Simulation summary

formula	symmetry	system	functional	remark	log10 of the vacancies per host atom needed to trap half of the S (100 °C)	log10 of the vacancies per host atom needed to trap half of the S (400 °C)	log10 of the vacancies per host atom needed to trap half of the S (800 °C)
RuAl	Pm-3m	S trapped at a vacancy of Ru	PBEsol on rescaled r2SCAN geometries	not checked against measurements	-47.5	-27.0	-17.4